Calculated properties

a-Al2O3 slab with 7.2 surface OH per nm², reaction [C2H3O2]* + AlMe3 → Me* + [C2H3O2]AlMe2* (AlMe3 = trimethylaluminium) at a full inhibitor layer of acetic acid (bound by AcOH + OH* → C2H3O2* + H2O; 5.4 per nm²), simulation cell cross-section 1.11 nm² by r2SCAN+rVV10 (remark: not checked against measurements; from a constrained structure, not a true saddle; one patch of a glass that a learned potential made; the reference layer relaxed to a lower form; the slab has a lower form) => transition-state energy (relative to the separated reactants) 0.61 eV, activation barrier (from the adsorbed state) 1.95 eV
Si2CN4 [Aea2], point defect Li_i by HSE06 hybrid DFT (remark: this charge state isn't settled) => distance from the Li atom to its nearest neighbour, N (charge -1) 1.91 Å, distance from the Li atom to its nearest neighbour, N (charge -3) 2.09 Å
the gas-phase protolysis Rh(acac)(cod) + HCl → Rh(cod)Cl + Hacac, Hacac: acetylacetone (enol), acac: acetylacetonate, cod: 1,5-cyclooctadiene by transition-state theory with Eckart tunneling on PBE0-D3(BJ)//ωB97X-D3(BJ) (remark: the same calculation in ωB97M-V missed its lab check on rates) => log10 of the rate constant in cm³ molecule⁻¹ s⁻¹ (100 °C, high-pressure limit) -15.9, log10 of the rate constant in cm³ molecule⁻¹ s⁻¹ (200 °C, high-pressure limit) -15.4, log10 of the rate constant in cm³ molecule⁻¹ s⁻¹ (300 °C, high-pressure limit) -15.0, log10 of the rate constant in cm³ molecule⁻¹ s⁻¹ (400 °C, high-pressure limit) -14.7
ZnO (P63mc) with Ti on 2.08% of the Zn sites (8.8×10²⁰ cm⁻³), periodic array of neutral dopants, at the undoped r2SCAN lattice, no spin-orbit coupling by TASK on r2SCAN geometries (remark: the same calculation in HSE06 missed its lab check) => rise of the absorption edge (undoped host with as many electrons in rigid bands) 1.584 eV, optical effective mass (undoped host with as many electrons in rigid bands) 0.506 m_e, unscreened plasma energy (undoped host with as many electrons in rigid bands) 2.19 eV
N dangling bond (backed by three Ga) near the interface of HfO2 on GaN(0001), 1.1 Å into the GaN from interface 2, the N face, (000-1), of GaN against HfO2, total charge +1, reaction: among the atoms of N-H + H on an anion, a step that breaks N-H, Hf-O, O-H and Hf-H and forms N-Hf, N-H, O-Hf, O-H and Hf-O by HISS (remark: one path at one site in one model; may include a change elsewhere in the stack; not checked against measurements) => energy of the initial state relative to the neutral dangling bond alone, H2 in the gas and a hole at the valence edge of GaN -4.39 eV
Ru [P63/mmc], P bound to a monovacancy, nearest neighbors of P: 12 Ru by r2SCAN meta-GGA (remark: not checked against measurements; the small cell strains the interstitial, raising its energy) => binding energy of interstitial P to the vacancy (positive if they attract, without zero-point energy) 5.82 eV, binding energy of interstitial P to the vacancy (positive if they attract, with zero-point energy) 5.89 eV
reaction Al(C2H5)2(dmap)* → Al(C2H5)(dmap)* + C2H5* on Al/Ni-terminated NiAl(110), dmap: 1-dimethylamino-2-propoxide by harmonic transition-state theory on rev-vdW-DF2 (remark: this method missed its lab check on barriers) => log10 of the forward rate constant in s⁻¹ (200 °C) 9.3, log10 of the forward rate constant in s⁻¹ (300 °C) 9.9, log10 of the forward rate constant in s⁻¹ (400 °C) 10.3, log10 of the backward rate constant in s⁻¹ (300 °C, per site at unit coverages) 9.1, log10 of the reaction probability per collision from the gas (300 °C) 0.0
B at the Σ9 (221)[1-10] symmetric tilt grain boundary in fcc Rh, 1.15 solute atoms per nm² by RPBE (remark: the same calculation in r2SCAN missed its lab check) => segregation energy from its most stable site in bulk Rh (negative if bound) (most stable site) -0.91 eV
vitreous Si2N2O, reaction Si-N + HBr → Si-Br + H-N of one molecule with one Si-N bond, at one 1.87 Å bond picked for a low product, with the attacked Si bonded to 1 O and 3 N, and the leaving N to 3 Si at angles of 89° and 153° to the bond, in the product by r2SCAN+rVV10 (remark: a learned potential made the glass) => Bader charge of the attacked Si 3.03 e, Bader charge of the leaving N -2.01 e, Bader charge of the molecule's Br -0.69 e, Bader charge of the transferred H 0.46 e
gaseous SiHMeCl2, name: dichloro(methyl)silane by PBE0-D3(BJ)//ωB97X-D3(BJ) (remark: this method's mean absolute error is over its lab check's limit; the ion is at best metastable) => adiabatic electron affinity 0.14 eV
α-cristobalite SiO2(101) surface with 4.9 single silanol groups per nm², surface O atom (bonded to Si; accepting an H bond from N, accepting an H bond from O; 0.5 Å below the adsorbate-free surface's top heavy atom) beside reacted Hf(NEtMe)4 (turned into C12H34HfN4 (with H2 from the slab, on O)), adsorption density 0.61 nm⁻² by r2SCAN+rVV10 (remark: other products may be lower) => bond length O-Si 1.58 Å, hydrogen-bond length from H to its acceptor (accepted from O) 1.70 Å, hydrogen-bond length from H to its acceptor (accepted from N) 1.64 Å
gaseous GaI2⁻, singlet, anion of: gallium diiodide by ωB97X-D3(BJ) => zero-point energy 0.025 eV
ZnInGaO4 [R3m], point defect Mg_Ga, single-mode RTA at T = 300 K, ordered approximant, net defect charge -1 e, 1×10²⁶ defects/m³, e-ph scattering omitted by PBEsol (partly with r2SCAN force constants) + T-matrix and Boltzmann transport (remark: the same calculation in r2SCAN missed its lab check on dopants that give free carriers; the defect's scattering is probably a little low; the real, disordered material conducts heat much less well) => phonon frequency (below which 50% of the heat is carried) 1.6 THz, phonon mean free path (below which 50% of the heat is carried) 190 nm
polar orthorhombic (Pca21) ZrO2 with Ga on 6.25% of the cation sites and Nb on 6.25% of the cation sites, stress-free, one quasi-random Zr28Ga2Nb2O64 cell, lowest unconstrained path found for polarization reversal in 32 formula units by HSE06 on r2SCAN+rVV10 geometries => calculated band gap (at the transition state) 4.84 eV
Co(CO)3(NO)(ads) on (Co,Si)-terminated CoSi(100) with Cl preadsorbed at 6.8 nm⁻², cell cross-section 1.17 nm^2 by RPBE//rev-vdW-DF2 (remark: the same calculation in rev-vdW-DF2 missed its lab check on clean surfaces; the surface itself rearranges; a bond is so stretched that an adsorbate may be little more than its pieces; the layer rearranges into a higher form than its reference, and a lower one may exist) => adsorption energy (negative if bound) 1.41 eV
NbAs [I41md], freestanding 1.77 nm thick membrane with (001) surface orientation, made, non-symmetric slab, 12 layers of atoms, niobium-terminated upper face decorated with ordered nitrogen adatoms at an areal density of 8.3 nm⁻² by PBEsol + non-self-consistent spin-orbit coupling on rescaled r2SCAN geometries => density of states at the Fermi level (per atom of the conductor) 0.370 states/(eV atom)
H2O on Mo(110) precovered with 0.5 ML O in threefold hollow sites, (2×1) cell, molecular adsorption, coverage 0.89 nm⁻² by r2SCAN+rVV10 => deformation energy of the surface 0.12 eV, deformation energy of the adsorbate 0.02 eV, interaction energy of the deformed adsorbate and surface -0.92 eV, nonlocal dispersion term of the adsorption energy -0.15 eV, zero-point energy change on adsorption 0.09 eV, highest harmonic wavenumber of the adsorbate 3790 cm-1
monoclinic HfO2, point defect Te_O, most stable configuration of each charge state by r2SCAN meta-GGA (remark: not checked against measurements) => transition level above valence band (+2/0) 2.13 eV, pressure coefficient of the transition level's height above the valence band (+2/0) -4 meV/GPa, pressure coefficient of the transition level's depth below the conduction band (+2/0) 9 meV/GPa
aqueous [HfCl(OH)3(H2O)2], octahedral, singlet by ωB97M-V/SMD//B3LYP-D4 with 12 explicit outer waters => total intrinsic atomic orbital charge on the outer waters 0.15 e
pristine m-WO3(001), ordered monolayer of the amine C4H11N (R-NH2 → RNH2*, R = butyl) by optB88-vdW on rev-vdW-DF2 geometries (remark: not checked against measurements; a small difference, which magnifies errors) => reaction energy per added molecule (on going from 1.84 to 3.69 per nm², negative if favourable) -2.0 eV
one W adatom on freestanding intact graphene with the in-plane lattice expanded by 6% biaxially, transition-state structure for through-plane migration across the sheet by r2SCAN+rVV10 (remark: the spin state depends on the k-mesh) => Hirshfeld moment of W 1.17 μB, net spin moment 2 μB
borophosphosilicate glass with three B and two P to 14 Si (modelled as Si28B6P4O75), reaction P-O + H2O → P-OH + H-O of one molecule with one P-O bond, at one 1.57 Å bond picked for a low transition state, with the attacked P bonded to 4 O, and the leaving O to 1 P and 1 Si at an angle of 128° to the bond by transition-state theory on r2SCAN+rVV10 (remark: not checked against measurements; the glass is a bond-switching model; may be several orders of magnitude too high; the highest of 2 saddles; the H passes by way of another atom; a higher saddle may lie on the way; no tunnelling or back reaction) => log10 of the rate constant in s⁻¹ (once the molecule is beside the bond, 25 °C) -8.8, log10 of the rate per bond in s⁻¹ (in equilibrium with the gas at 1 bar, 25 °C) -8.9
gas-phase protolysis Ir(EtCp)(cod) + HI → Ir(cod)I + EtCpH, EtCpH: 1-ethylcyclopentadiene, cod: 1,5-cyclooctadiene by PBE0-D3(BJ)//ωB97X-D3(BJ) (remark: the same calculation in ωB97M-V missed its lab check on activation energies; the saddle lies below the separated products) => activation enthalpy at 298 K (from separated reactants, singlet path) 49.1 kJ/mol
gas-phase dissociation GeMe(OMe) → Ge(OMe) + CH3 by ωB97M-V//ωB97X-D3(BJ) (remark: not checked against measurements) => bond dissociation energy at 0 K 2.80 eV